First-principles data

Task: estimate the transition-state theory on optB88-vdW//r2SCAN+rVV10 (no better than guessing on published processes) result for the initial uptake of HfCl4 after the inhibitor butylphosphonic acid (100 Pa; a layer with a one-molecule gap in each cell wherever it stays) on clean molybdenum (110) versus OH-terminated amorphous SiO2 (4.1 OH/nm²) (precursor gas at 10 Pa) (remark: r2SCAN+rVV10 missed its lab check on sticking probabilities; first steps on ideal surfaces, not a film's selectivity; one patch of a glass that a learned potential made; the limits are for a further step that takes 1 s or no time; the slab has a lower form; this approach missed its lab check on selectivity; uptake on Mo(110) is rough; uptake on SiO2 may be too high).
Answer: lower limit of the common logarithm of the Mo(110)-to-SiO2 uptake-rate ratio at 150 °C -27.5, lower limit of the common logarithm of the Mo(110)-to-SiO2 uptake-rate ratio at 250 °C -23.0, upper estimate of log10 of the uptake rate on Mo(110) relative to SiO2 at 150 °C -22.2 and upper estimate of log10 of the uptake rate on Mo(110) relative to SiO2 at 250 °C -18.8